Computed values

- monoclinic Ag3LaGa2O6 (space group C2/m): r2SCAN (remark: doubtful) m_h* (harmonic average over directions) 1.486 m0
- monoclinic LuInI6 (space group C2), two-dimensional crystal, number of layers: 1: r2SCAN+D3(BJ) m_h* (harmonic average over directions) 0.640 m0